DFT results

formula	system	method	remark	fundamental frequency in the Morse oscillator model [cm^-1]
Q³ α-cristobalite SiO2(101) surface (4.9 SiOH nm⁻²)	band of the O-H stretch of weakly hydrogen-bonded OH bonded to Si (3 modes per cell) at the reacting site after the step O-SiMe3* + WF6 → O-WF5* + SiMe3F (earlier: SiMe3(NMe2) binds at O-H and loses NMe2 as HNMe2), slab model with a cell area of 1.6 nm²	r2SCAN+rVV10	such values missed their lab check in r2SCAN+rVV10; the product may have lower forms; rough for a hydrogen-bonded group	3561